DFT results

| Compound | System | Method | Remark | Result |
|---|---|---|---|---|
| a-SiO2 (4.1 OH/nm²) | RuO4 adsorbed on a full inhibitor layer of butylphosphonic acid (bound by BuPO3H2 + OH* → PC4H10O3* + H2O; 3.4 per nm²), less one molecule per cell,, in-plane cell area 1.45 nm² | r²SCAN+rVV10 | one patch of a glass that a learned potential made; the slab has a lower form | shortest distance from the molecule's Ru to the surface's O 3.29 Å; height of the precursor's Ru above the undisturbed layer's top heavy atom -4.6 Å; net Bader charge of the adsorbed molecule -0.05 e |
| Ru(0001) surface covered by disordered RuO2 with 3.8 OH/nm² (Ru native-oxide model) | tricarbonyl(trimethylenemethane)ruthenium adsorbed on a full inhibitor layer of (dimethylamino)trimethylsilane (bound by SiMe3(NMe2) + H* → SiC3H9* + C2H7N; 2.5 per nm²), less one molecule per cell,, in-plane cell area 1.57 nm² | r²SCAN+rVV10 | one patch of a glass that a learned potential made | shortest distance from the molecule's Ru to the surface's O 2.19 Å; shortest distance from the molecule's C to the surface's Ru 2.08 Å; height of the precursor's Ru above the undisturbed layer's top heavy atom -0.4 Å; net Bader charge of the adsorbed molecule 0.54 e |